Computed values

| formula | symmetry | system | functional | result |
|---|---|---|---|---|
| AlB2-type ScB₂ | P6/mmm, hexagonal | [1-100] axis strained uniaxially by -1.5% | r2SCAN | density of states N(E) averaged over approximately EF ± 0.2 eV 0.283 states/eV per atom; average Fermi velocity 6.335 10⁵ m/s; E(ε) − E(0) 3.779 meV/atom; uniaxial stress (tension positive) -7.816 GPa |
| BiRuSc₂O₆ | R3, rhombohedral | at 5 GPa | SCAN | density of states N(E) averaged over approximately EF ± 0.2 eV 0.373 states/eV per atom; degree of spin polarisation around EF -99.91 %; largest atomic spin magnetic moment 0.766 Bohr magnetons |
| IrAg2CuAl2 | P-4m2 | at 8 GPa | PBEsol | density of states N(E) averaged over approximately EF ± 0.2 eV 0.326 states/eV per atom |
| ThV2H2 | P6/mmm | - | PBEsol | density of states N(E) averaged over approximately EF ± 0.2 eV 0.904 states/eV per atom; Hill shear modulus 33.88 GPa; VRH-averaged elastic modulus E 93.28 GPa; stiffness matrix element C11 165.5 GPa; stiffness matrix element C12 109.2 GPa; stiffness matrix element C13 107.2 GPa |